r2SCAN+D3(BJ)-ATM predicts that the CuAg9(100) surface (C2/m) (9.9 Å slab) has a work function φ of 4.19 eV.
LDA gives the AlB2-type CrB2(11-20) surface (P6/mmm) (5.9 Å slab) a work function φ of 5.82 eV. Measurements on CrB2 (P6/mmm) find a work function of 3.2 eV (298 K).
HISS gives a (100)-oriented film of Rh2BaGeP (ca. 8 Å thick, outermost rhodium exchanged for cobalt) a work function φ of 3.70 eV.
HSE03 predicts that the Mo2W2V7(100) surface (C2/m) (5.4 Å slab) has a work function φ of 3.47 eV.
HSE06 predicts that the PtZr2Mg(110) surface (P4mm) (11.7 Å slab) has a work function φ of 3.88 eV.
PBEsol gives the Zn3La2Mg3(11-20) surface (R3m) (10.0 Å slab) a work function φ of 3.49 eV.
r²SCAN gives the (010) surface of PdAuBi4 (P21/c) (10.2 Å film) a work function φ of 4.08 eV.
HSEsol gives the Sc2Y3(11-20) surface (R-3m) (5.1 Å slab) a work function φ of 3.16 eV.